Simulation summary

Tc3TaC [Pm-3m, #221] was studied in anisotropic Eliashberg theory in PBEsol, where its Tc obtained by solving the anisotropic Eliashberg equations equals 3.0 K.